Computed values

When a (101̄0)-oriented surface of wurtzite ZnO (P6₃mc) (t_film = 5.6 Å) is calculated with SevenNet-l3i5 (machine-learned potential), the surface energy is 0.79 J/m².
When a (010)-oriented surface of In₃PSb₂ (Imm2) (t_film = 13.4 Å) is calculated with DFT (PBEsol), the surface energy is 0.44 J/m².